Calculated properties

a 4-atom Nb cluster supported on H-covered Ru(0001) (one full layer of H, all in fcc hollows) (most stable isomer not lying flat on the surface) was studied in r2SCAN+rVV10, where its shortest intracluster Nb–Nb distance equals 2.51 Å, its d_min(H_surf) equals 2.04 Å, its net Bader charge of the cluster equals 2.56 e, its net Hirshfeld spin moment of the cluster equals 0.6 μ_B and its cluster adhesion energy referenced to the unrelaxed gas-phase cluster in its supported shape (positive means bound) equals 11.43 eV. Within HSE, a Mg_Hf-Sn_Hf pair in monoclinic hafnium dioxide (charge -1, spin 1/2, about C1 symmetry, nucleus: O with 3 Hf at 2.03 to 2.16 Å, 2.81 Å from the atom with the most spin) (remark: this charge is never the stable one) is found to have a p-orbital spin population in the atom's PAW sphere of 0.033 electrons. the reaction Ir(MeCp)* + H* → Ir* + MeCpH* on Ir(100) (MeCpH: 1-methylcyclopentadiene) was studied in rev-vdW-DF2 (remark: this method puts whole depositions too far uphill), where its reaction energy at infinite separation of the adsorbed species equals 0.66 eV. Si3H8* dissociation to SiH3SiH2SiH2* and H* on the Co/Si-terminated CoSi(100) surface at a preadsorbed CO coverage of 3.4 nm⁻² (lateral cell area: 1.17 nm²) was studied in harmonic transition-state theory on r2SCAN+rVV10//rev-vdW-DF2 (remark: the same calculation in rev-vdW-DF2 missed its lab check on clean surfaces' barriers; an adsorbate has partly split; the slab's lower magnetic state isn't used), where its log₁₀(k_−1/s⁻¹), reverse step, per site with θ = 1 for each reacting adsorbate, T = 300 °C equals 5.5. the gas-phase dissociative ionization e⁻ + Zn(Me-amd) → Zn⁺ + Me-amd + 2 e⁻ (Me-amd: N,N'-dimethylacetamidinato) was studied in CCSD(T)//ωB97X-D3(BJ) (remark: not checked against measurements), where its minimum energy thermochemically required for the reaction at 0 K equals 10.78 eV. Within binary-encounter-Bethe (BEB) theory on G0W0 levels//ωB97X-D3(BJ), gaseous SiH2MeCl (name: chloro(methyl)silane) (remark: this method missed its lab check) is found to have a maximum total EI cross section of 10.5 Å². one hydrogen atom replacing a host atom 4.0 Å beneath the (111) face of ferromagnetic nickel (H off-centre in the vacancy, vacancy formation energy included) was studied in RPBE on rescaled rev-vdW-DF2 geometries (remark: the same calculation in rev-vdW-DF2 missed its lab check on pure metals), where its ΔE_sub for H replacing Ni, gas-phase ½ H2 and ferromagnetic solid Ni references equals 1.41 eV. the reaction Ti(CH3CH(CH3)O)4* → Ti(CH3CH(CH3)O)3(CH3C(CH3)O)* + H* on Si-terminated C54-TiSi2(111) precovered with 4.4 I per nm² (lateral cell area: 1.82 nm²) was studied in r2SCAN+rVV10//rev-vdW-DF2 (remark: the same calculation in rev-vdW-DF2 missed its lab check on clean surfaces' barriers), where its activation barrier relative to the adsorbed reactant equals 1.51 eV and its transition-state energy relative to the gas-phase reactant equals 0.68 eV. Within r²SCAN, a Zn atom (bonded to 5 O; to 4 O without the defect; 2.27 Å from the defect) at interstitial H (charge +1; as a hydroxyl; nearest metals Zn at 2.3 Å, Ga at 2.4 Å, In at 2.6 Å, Ga at 3.0 Å and In at 3.0 Å) in amorphous phase of In-Ga-Zn-O with 3:2:1 cation stoichiometry (remark: not checked against measurements; a learned potential made the glass; without the cell's charged background, about 0.2 eV higher per unit of positive charge; with the core hole its sign may differ) is found to have a ΔEB(Zn 1s, initial state) with respect to the pristine-film Zn average of 0.05 eV and an initial-state zinc 1s core-electron binding energy minus that of the same atom without the defect of 0.20 eV. A surface O atom (bonded to Si, and to Al of the adsorbate; 0.3 Å below the adsorbate-free surface's top heavy atom) beside the adsorbed product of the step O-AlEt2* + O3 → O-AlEt(OOOEt)* (earlier: AlEt3 monomer binds at O-H and loses Et as C2H6) on SiO2(101) (α-cristobalite, single SiOH: 4.9 nm⁻²) (coverage 0.61 × 10¹⁴ cm⁻²) was studied in r2SCAN on r2SCAN+rVV10 geometries (remark: the product may have lower forms), where its Q_Bader of O (ground state) equals -1.62 e and its final-state partial charge on O from Bader analysis, including the charge of the core hole equals -0.89 e. Within rev-vdW-DF2, the reaction Rh(EtCp)(cod)* → Rh(cod)* + (EtCp)* on Rh(211) precovered with 7.9 O per nm² (1.78 nm² cell, cod: 1,5-cyclooctadiene) (remark: this method missed its lab check on clean surfaces' barriers; it binds differently on the clean surface) is found to have a difference in gas-referenced transition-state energy between the covered and clean surfaces (covered − clean) of 2.31 eV. Within HSE06 ΔSCF on r2SCAN+rVV10 geometries, a Cl atom (bonded to Si; one of 2 alike) of intact adsorbed SiHCl3 on bare AlN(10-10) (coverage 1.08 per nm²) (remark: its lab check passed, but had no case like this; partly dissociated, with a bond stretched by over 18%; at best metastable, as a reacted form is lower) is found to have a binding energy Eb of the chlorine 2p3/2 level with respect to the vacuum level of the surface without adsorbates (calibrated to one measured line) of 204.79 eV. the reaction HfCp2Cl* → HfCpCl* + (Cp)* on Hf/N-terminated HfN(100) was studied in r2SCAN+rVV10//rev-vdW-DF2 (remark: the same calculation in rev-vdW-DF2 missed its lab check), where its activation barrier relative to the adsorbed reactant equals 0.12 eV. Within rev-vdW-DF2//r2SCAN+rVV10, the removal of one surface atom as Au(g) on O/Au(111) with 10.3 O atoms nm⁻² adsorbed on the originally clean surface (A = 0.87 nm² per surface cell) (remark: not checked against measurements; a rebuilt layer, which a real surface needn't reach; an upper bound) is found to have a removal energy of the most easily removed site found, with surface species providing any ligands of 3.55 eV. Within ωB97X-D3(BJ), the pre-reaction complex of the gas-phase protolysis Ti(NH2)F3 + NH3 → Ti(NH2)2F2 + HF (spin-zero state) is found to have a length of the Ti–F bond that is cleaved in the reaction of 1.79 Å, a Mayer bond order of the Ti–F bond broken in the reaction of 0.89, a length of the H–N bond that is cleaved in the reaction of 1.02 Å, a Mayer bond order of the H–N bond broken in the reaction of 0.98, a r_Ti–N (bond formed during the reaction) of 2.31 Å and a Mayer bond order of the Ti–N bond formed in the reaction of 0.35. An H atom (of a hydroxyl; nearest O at 0.989 and 1.72 Å; its O has Ga at 1.91 Å (which has 4 O), Zn at 2.19 Å (4 O), In at 2.37 Å (6 O)) at interstitial H (charge +1; as a hydroxyl; nearest metals Ga at 2.3 Å, Zn at 2.3 Å, Ga at 2.4 Å, Ga at 2.5 Å and In at 2.8 Å) in amorphous phase of In-Ga-Zn-O with 1:4:1 cation stoichiometry was studied in r²SCAN (remark: such values missed their lab check, which had only other elements; a learned potential made the glass), where its NQCC C_Q for ²H equals 0.215 MHz and its electric-field-gradient (EFG) asymmetry η equals 0.04. Within r²SCAN, an H atom (neighbours Ga at 1.73 Å (which has 3 O), In at 1.91 Å (3 O); nearest O at 2.58 and 2.66 Å) at an O vacancy holding one H (charge 0; as H on metal; the missing O was bonded to 2 In and 1 Ga; nearest metals In at 1.7 Å, Ga at 2.0 Å, In at 2.2 Å, Zn at 3.8 Å and In at 3.9 Å) in amorphous phase of In-Ga-Zn-O with 2:1:1 cation stoichiometry (remark: a learned potential made the glass; it may ionize in a larger cell; this form is never the stable one in HSE06) is found to have a local s spin magnetization inside the PAW sphere of 0.057 electrons. A Mg_In-F_i pair in bixbyite indium sesquioxide (charge -1, spin 1/2, on the In site with 6 O at a mean 2.18 Å, about C1 symmetry, nucleus: In with 6 O at 2.15 to 2.28 Å and 1 F at 2.16 Å, 2.18 Å from the atom with the most spin) was studied in DD-PBE0 on HSE06 geometries (remark: a lower, rearranged state exists; the isotropic part lacks core polarization), where its isotropic part of the ¹¹⁵In hyperfine interaction equals -79.3 MHz and its ¹¹⁵In anisotropic HF coupling A_aniso (A∥ = A_iso + 2A_aniso) equals -1.63 MHz. an N vacancy near the interface of Si3N4 on the polar faces of GaN (0.8 Å into the GaN from interface 2, the N face, (000-1), of GaN against Si3N4, at a site bonded to 3 Ga + 1 Si) was studied in HSE (remark: one site in one model), where its total spin magnetic moment (q = -1) equals 0.00 μ_B and its shortest Si-Ga distance across the vacancy in charge state -1 equals 2.53 Å. An O atom (bonded to 2 In, 1 Ga and 1 Zn; 2.88 Å from the defect) at interstitial H (charge -1; as a hydroxyl; nearest metals Zn at 2.5 Å, Ga at 2.7 Å, In at 2.7 Å, Zn at 2.7 Å and In at 2.9 Å) in amorphous phase of In-Ga-Zn-O with 3:1:1 cation stoichiometry was studied in HSE06 on r2SCAN geometries (remark: such values missed their lab check; a learned potential made the glass; it may ionize in a larger cell; metals trap two of the electrons, and in HSE06 such forms are almost never as stable as charge +1), where its ¹⁷O C_Q equals -2.55 MHz. Sb on Si's site next to interstitial O in zinc-blende SiGe [F-43m] (an ordered alloy, charge -1, Cs symmetry, local vibrational mode: the highest of 8, an asymmetric Si-O-Si stretch) was studied in HSE06 at r2SCAN's lattice, where its harmonic vibrational frequency (64-site supercell, single k-point) equals 654 1/cm. Within r2SCAN+rVV10, polar o-Hf0.5Zr0.5O2 with 18.8% of the cations replaced by Tb and 4.69% of the O sites left vacant as compensation (cell relaxed to zero stress, single Hf13Zr13Tb6O61 SQS, lowest-energy polarization inversion path found with no imposed uniformity, 32 f.u.) (remark: the polar phase is strongly distorted; a more distorted form of the stress-free polar phase is lower; 4f levels left out) is found to have a transition-state cell volume normalised by the number of cation sites of 34.64 Å3 and a calculated Eg (at the transition state) of 3.53 eV. An Ag_Zr center in monoclinic zirconium oxide (charge -2, spin 1/2, about C1 symmetry, nucleus: Zr with 7 O at 1.99 to 2.28 Å, 3.71 Å from the atom with the most spin) was studied in PBEsol on HSE06 geometries (remark: not checked against measurements), where its e²qQ/h (⁹¹Zr) equals -24.0 MHz. Within r2SCAN molecular dynamics, the Ga PKA in As2 Ga1 In1 (single 11.9 eV PKA trajectory in CuAu-ordered zinc blende, 144-atom cell, T = 0 K, struck atom bonded to 4 As, kick [0.33 -1 -0.5] at 25° from the nearest bond, line passing 1.0 Å from the As atom 2.3 Å ahead) is found to have a potential energy increase ΔU with respect to the ideal lattice after 654.13 fs of 6.56 eV and a potential energy increase ΔU with respect to the ideal lattice after 976.63 fs of 5.47 eV.